Formula	Space group	Functional	Result
aluminum gallium oxide (AlGaO2)	#9	r²SCAN+D3(BJ)-ATM	mean electronic relative permittivity 3.802; long-wavelength refractive index (mean over directions) 1.950
intermetallic ZrTiFe2	#123	r2SCAN meta-GGA	density 7.328 g/cm³; mean distance to the nearest neighbour 2.615 Å; lattice constant a 3.048 Å; lattice constant c 6.115 Å; mean distance from the Ti site to its 8 nearest neighbours 2.585 Å